Simulation summary

NaAg₃Li₄S₄ (P4̄3m)
functional: GGA-PBE
formation energy: -0.8 eV per atom

RbAuBr₃ (C2/m)
functional: MS2
remark: doubtful: it includes the strain energy of another functional's geometry
formation energy: -0.9 eV per atom

Hg₄Te₃Se (P4̄3m)
functional: r²SCAN
formation energy: -0.2 eV per atom

AgSe (F4̄3m)
functional: PW91
remark: doubtful: it includes the strain energy of another functional's geometry
formation energy: 0.1 eV per atom

HfTiSe₄ (C2/m)
functional: r2SCAN+rVV10
formation energy: -1.4 eV per atom

Rb₃BrI₂ (P4/mmm)
functional: PET-OMAD-S (machine-learned potential)
formation energy: -1.7 eV per atom

ZrSiC₂ (R3m)
functional: LDA
remark: doubtful: it includes the strain energy of another functional's geometry
formation energy: 0.0 eV per atom

Y₄P₂Se₂S (P4̄2m)
functional: GGA-PBE
formation energy: -1.3 eV per atom

SiGe₃ (Cmcm)
functional: GGA-PBE
formation energy: 0.0 eV per atom

HfTaZr₆Si₈ (Pm)
functional: GGA-PBE
formation energy: -0.9 eV per atom

2H-WSSe (P63mc)
functional: r2SCAN+rVV10
remark: doubtful: it includes the strain energy of another functional's geometry
formation energy: -0.8 eV per atom

GeSiN2O (P21)
functional: PBE+D3(BJ)
remark: doubtful: it includes the strain energy of another functional's geometry
formation energy: -1.1 eV per atom